| Compound | Space group | Theory | Remark | ΔH_mix relative to Hf₂TiSe₆ (C2/m) and Sn₂TiSe₆ (C2/m) [meV per atom] |
|---|---|---|---|---|
| TiSnHfSe₆ | Cm | rVV10 | doubtful: the cell and its end members may not have kept one structure | 8.664 |